First-principles data

Task: estimate the DFT-r2SCAN result for one carbon atom introduced into the amorphous Ti₃₅Al₁₅N₅₀ structure (in one cell, at the most stable site, with nearby atoms Ti 1.95, Al 1.97, Ti 2.08, Ti 2.22, Ti 2.32, Ti 2.48 Å away) (remark: a learned potential made the glass).
Answer: lowest of the three local vibrational mode (LVM) frequencies of C in the frozen host 407 1/cm, partial-Hessian vibrational frequency (only the C atom displaced, middle of three modes) 516 1/cm and wavenumber of the highest of three localised carbon modes in a rigid host 777 1/cm